DFT results

Ir2Rh3Pt2 in C2/m | HSE12s | theoretical energy gap: 0.0 eV
Mn₃Rh, (111)-oriented film, ca. 8 Å thick, outermost manganese exchanged for iron | HSE | theoretical energy gap: 0.0 eV
Zn₅Te₃Se₂ in C2 | HSE | theoretical energy gap: 2.3 eV
Rh₅Pt₂(100) slab in I4/mmm, 4.0-Å-thick slab | r²SCAN+SOC | theoretical energy gap: 0.0 eV
CaMgGa₂Al, (100)-oriented film, ≈11-Å-thick layer | HSE | theoretical energy gap: 0.0 eV
Co₈Cu(001) slab in I4/mmm, 7.0-Å-thick slab | HSE | theoretical energy gap: 0.0 eV
Eu2O2S in P-3m1, (11-20) surface, 3.8 Å film | HSE (remark: doubtful) | theoretical energy gap: 1.9 eV
PtNi₂Cu₃(11-20) slab in P-6m2, 5.2-Å-thick slab | r²SCAN | theoretical energy gap: 0.0 eV
AgAl(001) slab in Fd-3m, 6.0-Å-thick slab | HISS | theoretical energy gap: 0.0 eV
CaCoC in P4/nmm | PBEsol+DMFT | theoretical energy gap: 0.0 eV
Zr3Pt3ZnAl2 in Amm2, (010) surface, 6.1 Å film | HSE | theoretical energy gap: 0.0 eV
Pd₃Te₄ in R-3m | r²SCAN | theoretical energy gap: 0.0 eV; vs experiment: Pd1.5Te2 (alloy): band gap = 0 eV (a metal, no gap)
Y3MnAl3Ge2 in P-62m, (10-10) surface, 11.9 Å film | PBEsol+DMFT (remark: not the ground state) | theoretical energy gap: 0.0 eV
YbGa₂Al₂(100) slab in I4/mmm, 8.3-Å-thick slab | HSE | theoretical energy gap: 0.0 eV
MgAg8In2 in C2/m, (110) surface, 8.1 Å film | GGA-PBEsol | theoretical energy gap: 0.0 eV
GaAl₂As₃(010) slab in Cmc2₁, 10.4-Å-thick slab | r²SCAN | theoretical energy gap: 1.7 eV
sodium aluminum hydride in I4₁/a | evGW0@PBEsol | theoretical energy gap: 7.2 eV
CsCNSe in Pnma | HSE | theoretical energy gap: 4.8 eV
calcium digermanide, (11-20)-oriented film, ≈10-Å-thick layer | AM05 | theoretical energy gap: 0.0 eV
IrPdSi₂ in P2₁/m | optB86b-vdW | theoretical energy gap: 0.0 eV
ZrSnTe4 in P2/m, sheet, 1 layer | HSE06+D3(BJ) | theoretical energy gap: 0.0 eV
Ti2NbSi6 in C222, (001) surface, 13.1 Å film | HSE | theoretical energy gap: 0.0 eV
Pd₅Au₄Ag₂ in P-1 | HSE | theoretical energy gap: 0.0 eV
BaAgSi in P63/mmc, (11-20) surface, 4.4 Å film | DFT-LDA | theoretical energy gap: 0.0 eV
Pb₂SnSSe₂ in Imm2 | N12 (remark: doubtful: the gap is so narrow that the bands may be crossed or inverted) | theoretical energy gap: 0.1 eV
Fr2TaCl6 in Fm-3m | HSE | theoretical energy gap: 0.0 eV
Cd₄FeOTe₂Se₂ in C2 | TPSS (remark: doubtful: the run may have ended in a false, metastable or unconverged electronic or spin state) | theoretical energy gap: 0.0 eV
Sc2PdAu in P4/mmm, (110) surface, 7.0 Å film | HSE | theoretical energy gap: 0.0 eV
LaZnPO(100) slab in P4/nmm, 10.0-Å-thick slab | r²SCAN+rVV10 | theoretical energy gap: 1.2 eV; vs experiment: bulk LaZnPO (P4/nmm): band gap = 1.5 eV (approximate)
Si₂CGe(010) slab in C2/m, 8.8-Å-thick slab | DFT-LDA | theoretical energy gap: 0.0 eV
Cu₂FeAlO₄(11-20) slab in P-3m1, 5.6-Å-thick slab | HSE | theoretical energy gap: 1.7 eV
Nb6CN2, (10-10) film, about 9 Å thick (on the ordered crystal's own axes) | optB88-vdW | theoretical energy gap: 0.0 eV